hexagonal MoN (10-10)/L-Mg2NF (001) by r²SCAN+rVV10 with HSE06 band edges (remark: this method failed a lab check: a barrier's change between two metals on one substrate) => Schottky barrier Φ_n 1.15 eV, Schottky barrier Φ_p 2.52 eV